{"compound": "tausonite (SrTiO3)", "system": "Nb substituting for Ti, 1 of 7 replaced", "method": "DFT (PBEsol)", "lattice parameter along the a axis [Å]": 3.915, "average bond length at the dopant site (6 nearest neighbors) [Å]": 1.970, "atomic volume change ΔΩ/Ω_0 [%]": 1.468}
{"compound": "Zr3TiO8", "space_group": "I-42m", "method": "DFT (PBE)", "lattice parameter along the a axis [Å]": 5.070, "c-axis length [Å]": 10.56}
{"compound": "monoclinic CoFe", "space_group": "P21/m", "method": "DFT (PBE)", "lattice parameter along the a axis [Å]": 2.473, "b lattice parameter [Å]": 4.012, "c-axis length [Å]": 4.702, "crystallographic density D_x [g/cm3]": 8.312, "mean NN distance [Å]": 2.431, "angle β between the conventional lattice vectors a and c [°]": 100.5, "experimental value": "CoFe (phase not stated): density = 8031 kg/m³"}
{"compound": "trigonal NiCuIn", "space_group": "P3m1", "method": "DFT (PBE)", "lattice parameter along the a axis [Å]": 4.333, "c-axis length [Å]": 5.380, "crystallographic density D_x [g/cm3]": 8.999, "mean NN distance [Å]": 2.619, "shortest interatomic distance [Å]": 2.579}
{"compound": "rhombohedral MgHgS2", "space_group": "R3m", "system": "Ga substituting for Mg, 1 of 7 replaced", "method": "DFT-LDA", "lattice parameter along the a axis [Å]": 4.078, "atomic volume change ΔΩ/Ω_0 [%]": 0.557}
{"compound": "rhombohedral Cd3HgSeTe3", "space_group": "R3m", "system": "Cl substituting for Se, 1 of 4 replaced", "method": "DFT-LDA", "lattice parameter along the a axis [Å]": 9.007, "c-axis length [Å]": 10.99, "average bond length at the dopant site (4 nearest neighbors) [Å]": 2.898, "atomic volume change ΔΩ/Ω_0 [%]": 1.455}
{"compound": "monoclinic Ga3Al4P2As5", "space_group": "Cm", "system": "Sn substituting for Al (site 1 of 4), doped with 12.5% tin", "method": "DFT (PBEsol)", "lattice parameter along the a axis [Å]": 17.34, "b lattice parameter [Å]": 4.014, "c-axis length [Å]": 9.762, "average bond length at the dopant site (4 nearest neighbors) [Å]": 2.638, "atomic volume change ΔΩ/Ω_0 [%]": 1.901}
{"compound": "GeC3O8", "space_group": "C2", "system": "Ga substituting for C (site 2 of 2), 1 in 6", "method": "DFT (PBEsol)", "lattice parameter along the a axis [Å]": 6.319, "b lattice parameter [Å]": 6.349, "c-axis length [Å]": 6.140, "average bond length at the dopant site (4 nearest neighbors) [Å]": 1.821, "atomic volume change ΔΩ/Ω_0 [%]": 15.61}